Computed values

crystal  symmetry  system  method  remark  result
WMo3S7Te  Pm  Nb-on-Mo substitution (site 2 of 3), 1 in 12  GFN1-xTB (tight binding)  doubtful: it relaxed to a cell whose proportions differ from the given one's by over 8%  calculated maximum gap around the Fermi energy 0.724 eV; calculated energy gap between occupied and unoccupied states 0.000 eV
CuGaBr4  I-4  -  SevenNet-0 (machine-learned potential)  -  incompressibility 6 GPa
Ga3N2P  P3m1  -  v2-sregTM  -  density of states within about 0.2 eV of the Fermi energy 0.061 states/eV per atom
(010) PdTeSe surface  P21/m  5.9 Å film  DFT-PBEsol  -  density of states within about 0.2 eV of the Fermi energy 0.369 states/eV per atom